r²SCAN predicts that TiIrPt6BeSi [I4mm] has an average volume per atom of 14.6 Å3/atom.